First-principles data

Al₂BaMg₆ (P4/mmm, no. 123) / PBEsol / lowest optical phonon at the zone centre (negative if imaginary): 94.73 cm⁻¹
In₃IrRhTi₃ (P6̄, no. 174) / PBEsol / bulk modulus: 145 GPa
Ba4SeTe3 (Cmmm) / WC / formation energy: -1.8 eV/atom
A15 Nb₃Rh / TPSS / density of states within about 0.2 eV of the Fermi level: 0.771 states/eV per atom
MgNiO₂ (Pmmm, no. 47), ε_[001] = -3%, uniaxial / HSE06 / lattice constant a: 2.980 Å / lattice constant b: 2.982 Å / lattice constant c: 4.051 Å / density: 5.304 g/cm³ / mean distance to the nearest neighbour: 2.025 Å / shortest distance from Mg to its first shell of neighbours: 2.025 Å
CsInBr2 (R-3m), +0.75% biaxial strain in the (0001) plane / r2SCAN / volume: 43 Å³/atom
SSe₂ (C2, no. 5) / rVV10 (remark: doubtful: it relaxed to a cell whose proportions differ from the given one's by over 8%) / formation energy: 0.0 eV/atom
TiPtSSe3 (Pm) / HSE12s / calculated band gap: 0.5 eV
In₅Sb₃Te₃ (Pmm2, no. 25) / rMS-RPBEl / volume: 38 Å³/atom
InGaAl2N4 (C2/m), at 7.5 GPa / GW (G₀W₀@HSE06) / calculated band gap: 3.9 eV
IrSiGe (Pmn21) / PBEsol / volume: 16 Å³/atom
V6Mo (R-3), +1.5% biaxial strain in the (0001) plane / MACE-MPA-0 (machine-learned potential) / lowest optical phonon at the zone centre (negative if imaginary): 156.4 cm⁻¹
orthorhombic KNbO₃ / PBEsol / lowest optical phonon at the zone centre (negative if imaginary): -47.18 cm⁻¹ / mean electronic relative permittivity: 5.550 / long-wavelength refractive index (mean over directions): 2.356; vs experimental value: electronic permittivity = 4.69, refractive index = 2.33 (at 633 nm)
Ag₂GaLuS₄ (I4̄, no. 82) / r2SCAN / lowest optical phonon at the zone centre (negative if imaginary): 28.56 cm⁻¹
ordered In₀.₅Ga₀.₅Te (I4/mcm, no. 140), ε_[100] = -1%, uniaxial / PBEsol / lattice constant c: 6.691 Å / density: 6.439 g/cm³ / mean distance to the nearest neighbour: 2.828 Å / shortest distance from Ga to its first shell of neighbours: 2.655 Å / longest distance from Ga to its first shell of neighbours: 2.655 Å / mean transverse strain: 0.239 %
CrCuNb₂ (Fm3̄m, no. 225) / PBEsol / volume: 15 Å³/atom
CeIr (P63/mmc) / r2SCAN / density of states within about 0.2 eV of the Fermi level: 2.187 states/eV per atom / mean Fermi velocity: 1.393 10⁵ m/s
N₂O₂Pt (R3̄m, no. 166), pressurized to 3 GPa / LDA / calculated band gap: 1.6 eV
Al₃N₂Sb (P3m1, no. 156) / rev-vdW-DF2 / volume: 16 Å³/atom
Bi₄CdGa₄Te (R3m, no. 160), under biaxial strain of -1.5% in the (112̄0) plane / PET-OMat-S+D3(BJ) (machine-learned potential) (remark: without LO-TO splitting) / highest zone-center phonon frequency: 197 cm-1
ordered Mg₀.₅Cd₀.₅Sc (Fm3̄m, no. 225), constrained to the MgSc₂In lattice / MS-PBEl / density of states within about 0.2 eV of the Fermi level: 0.981 states/eV per atom / mean Fermi velocity: 2.548 10⁵ m/s
CoRh2In (Fm-3m) / MACE-MPA-0 (machine-learned potential) / longitudinal speed of sound in a polycrystal: 4.630 km/s / transverse speed of sound in a polycrystal: 1.880 km/s / elastic Debye temperature: 256.7 K
Fe₂InNb (Fm3̄m, no. 225), +2% biaxial strain parallel to (110), zero out-of-plane strain / OFR2 / density of states within about 0.2 eV of the Fermi level: 0.272 states/eV per atom / mean Fermi velocity: 1.340 10⁵ m/s / energy relative to the unstrained cell: 15.49 meV/atom / mean in-plane stress, positive in tension: 8.865 GPa
SrAgBi (I41md) / r2SCAN (remark: without LO-TO splitting) / highest zone-center phonon frequency: 146 cm-1